Simulation summary

## ordered Sn₀.₅Si₀.₅O₂ (P2, No. 3), at p = 3 GPa
GGA-PBEsol results
first-shell Sn bond distance (max.): 2.245 Å
volumetric change: -7.686 %

## AgCu4NiSn2 (Pm), +1.6% biaxial strain in the (010) plane
r²SCAN results
first-shell Sn bond distance (max.): 3.068 Å
perpendicular strain ε⊥ along the (010) normal: -1.557 %

## Au₄In₃Sn intermetallic (Pmm2, No. 25), (010)-plane biaxial strain: +1.5%
GGA-PBE results
first-shell Sn bond distance (max.): 3.221 Å

## Pt3Cd3SnSb (Pm), +2% biaxial strain in the (100) plane
GGA-PBE results
first-shell Sn bond distance (max.): 2.819 Å
perpendicular strain ε⊥ along the (100) normal: -2.333 %

## As1 Cl1 F4 Sn4 (Cm, No. 8), (010)-plane biaxial strain: +1%
rev-vdW-DF2 results
first-shell Sn bond distance (max.): 2.945 Å
perpendicular strain ε⊥ along the (010) normal: -0.549 %

## Ag₄In₂SnSb (silver indium tin antimonide) (Pmm2, No. 25), at p = 3 GPa
GGA-PBE results
first-shell Sn bond distance (max.): 3.276 Å
volumetric change: -4.760 %

## Na₄SnO₃ (sodium tin oxide) (Cc, No. 9), (100)-plane biaxial strain: -0.8%
r²SCAN results
first-shell Sn bond distance (max.): 2.037 Å
perpendicular strain ε⊥ along the (100) normal: 0.493 %

## ordered Sn₀.₄Si₀.₆ (Cm, No. 8), (001)-plane biaxial strain: +1%
GGA-PBEsol results
first-shell Sn bond distance (max.): 2.821 Å
perpendicular strain ε⊥ along the (001) normal: -0.800 %

## S5 Se2 Sn4 Te1 (Cm, No. 8), (001)-plane biaxial strain: +0.75%
r²SCAN results
first-shell Sn bond distance (max.): 2.892 Å
perpendicular strain ε⊥ along the (001) normal: -0.350 %

## Sn3GeO8 (Cmmm), -1% uniaxial strain along [010]
GGA-PBEsol results
first-shell Sn bond distance (max.): 2.082 Å
average strain perpendicular to the loading direction: 0.115 %

## PdAuSn₈ intermetallic (C222, No. 21), (001)-plane biaxial strain: -1%
GGA-PBE results
first-shell Sn bond distance (max.): 3.084 Å
perpendicular strain ε⊥ along the (001) normal: 0.807 %

## Sn₄Ge₃ (tin germanide) (C2/m, No. 12), (010)-plane biaxial strain: +1.2%
GGA-PBE results
first-shell Sn bond distance (max.): 3.739 Å
perpendicular strain ε⊥ along the (010) normal: -1.789 %

## SnSi5Ge5C (Pm), +2% uniaxial strain along [100]
GGA-PBEsol results
first-shell Sn bond distance (max.): 2.224 Å
average strain perpendicular to the loading direction: -0.500 %

## Au₃Ag₂In₂Sn₃ intermetallic (Pm, No. 6), at p = 1.5 GPa
r²SCAN results
first-shell Sn bond distance (max.): 3.726 Å
volumetric change: -2.121 %

## Bi1 Cd1 Sb1 Sn1 (Pmm2, No. 25), (100)-plane biaxial strain: -2%
rev-vdW-DF2 results
first-shell Sn bond distance (max.): 3.605 Å
perpendicular strain ε⊥ along the (100) normal: 2.565 %

## SnGeSe2 (Pmn21), -0.75% biaxial strain in the (010) plane
rev-vdW-DF2 results
first-shell Sn bond distance (max.): 2.803 Å
perpendicular strain ε⊥ along the (010) normal: 0.341 %

## Au₃Cu₃Sn₂ intermetallic (Amm2, No. 38), -4.5% uniaxial strain parallel to [010]
r²SCAN results
first-shell Sn bond distance (max.): 3.336 Å
average strain perpendicular to the loading direction: 1.932 %

## ordered Sn₀.₂₅Ge₀.₃₇₅Si₀.₃₇₅ (Cm, No. 8), -0.8% uniaxial strain parallel to [001]
r²SCAN results
first-shell Sn bond distance (max.): 2.705 Å

## Ge1 Se1 Sn1 Te1 (Pmn2₁, No. 31), (010)-plane biaxial strain: +3%
rev-vdW-DF2 results
first-shell Sn bond distance (max.): 2.865 Å
perpendicular strain ε⊥ along the (010) normal: -1.450 %

## Sr₂SnZrO₆ (strontium tin zirconium oxide) (Pmm2, No. 25), at p = 4 GPa
GGA-PBEsol results
first-shell Sn bond distance (max.): 2.046 Å
volumetric change: -2.377 %

## Ag₁₂Sn₃Sb (silver tin antimonide) (Pmm2, No. 25), -0.8% uniaxial strain parallel to [001]
r²SCAN results
first-shell Sn bond distance (max.): 3.043 Å
average strain perpendicular to the loading direction: 0.300 %

## Ge1 O8 Si2 Sn1 (P1, No. 1)
GGA-PBE results
first-shell Sn bond distance (max.): 1.977 Å

## S5 Se1 Sn6 (Amm2, No. 38)
rev-vdW-DF2 results
first-shell Sn bond distance (max.): 2.988 Å

## Cu4SnSiO8 (P2/m), +1.5% biaxial strain in the (001) plane
GGA-PBE results
first-shell Sn bond distance (max.): 2.202 Å
perpendicular strain ε⊥ along the (001) normal: -1.039 %

## ordered Si₀.₅Sn₀.₅ (Cm, No. 8), (001)-plane biaxial strain: +1%
GGA-PBEsol results
first-shell Sn bond distance (max.): 2.819 Å
perpendicular strain ε⊥ along the (001) normal: -0.784 %

## TaSnPt₂Te₈ (tantalum tin platinum telluride) (P2/m, No. 10), (001)-plane biaxial strain: -0.75%
r2SCAN+D3(BJ) results
first-shell Sn bond distance (max.): 2.954 Å
perpendicular strain ε⊥ along the (001) normal: 0.626 %

## Li₂Sn₂O₅ (lithium tin oxide) (Ccc2, No. 37), +1% uniaxial strain parallel to [010]
GGA-PBEsol results
first-shell Sn bond distance (max.): 2.006 Å
average strain perpendicular to the loading direction: -0.466 %

## ordered SnS₀.₆Se₁.₄ (Cm, No. 8), (010)-plane biaxial strain: +0.8%
PBE+D3(BJ) results
first-shell Sn bond distance (max.): 2.739 Å
perpendicular strain ε⊥ along the (010) normal: -0.316 %

## SnGeSi (Imm2), +0.8% biaxial strain in the (100) plane
r²SCAN results
first-shell Sn bond distance (max.): 2.765 Å
perpendicular strain ε⊥ along the (100) normal: -0.368 %

## Ag₃Cu₃Sn₂ intermetallic (Pm, No. 6), -0.75% uniaxial strain parallel to [010]
DFT-LDA results
first-shell Sn bond distance (max.): 3.030 Å
average strain perpendicular to the loading direction: 0.327 %

## ordered Sn₀.₁₂₅Ge₀.₈₇₅ (Amm2, No. 38)
GGA-PBEsol results
first-shell Sn bond distance (max.): 2.597 Å

## Ge1 O3 Sn1 (C2/m, No. 12), (001)-plane biaxial strain: +1.5%
r2SCAN+D3(BJ) results
first-shell Sn bond distance (max.): 2.140 Å